r2SCAN+D3(BJ) gives tellurium-site bismuth in WHfSe2Te2 (space group #187) (substituted fraction x = 1/8) (remark: doubtful: the cell's symmetry or starting geometry may have kept it from a lower structure) an energy of substitution of 1.02 eV.
revPBE predicts that NbP (space group I41md) (remark: doubtful: it includes the strain energy of another functional's geometry) has a heat of formation of -1.00 eV/atom.
DFT-HSE06 gives Mg3ZnS3Se (space group Pmm2) a calculated bandgap energy of 3.74 eV.
LAK gives Zr3CN2 (space group #71) an average DOS within approximately ±0.4 eV of the Fermi level of 0.267 states/eV per atom.
PET-OMat-S (machine-learned potential) gives the (11-20) surface of NiAl (nickel monoaluminide) (space group #166) (8.1 Å thick) a surface energy per unit area of 1.62 J/m².
HSE06@PBE gives α-cristobalite gallium orthophosphate(110) (5.0 Å thick) an electron affinity (EA) of 3.33 eV.
optB88-vdW gives a (100) film of WNb (about 10 Å thick, with Re for the outermost Nb) an average DOS within approximately ±0.2 eV of the Fermi level of 1.131 states/eV per atom.
MACE-MPA-0 (machine-learned potential) gives a neutral Y interstitial in NaYAsBr (space group P4/mmm) (32-atom cell, from the pure elements) an energy of formation of 1.74 eV.